{"compound": "Re2O7", "space_group": "Cmc21", "method": "r²SCAN", "bulk modulus K [GPa]": 25}